First-principles data

tetragonal LuAuAl2 (P4/mmm, tetragonal); DFT (PBEsol); V/N 18.1 A^3/atom